Calculated properties

With DFT-r2SCAN, we obtain for a Rh-for-Co substitution (Rh_Co) in ScCoSn4 (#69) (on 1 of 4 sublattice sites) a unit-cell parameter c of 12.75 Å, a mean distance between the dopant and its 8 nearest neighbours of 2.778 Å and a volume change per atom of 1.090 %.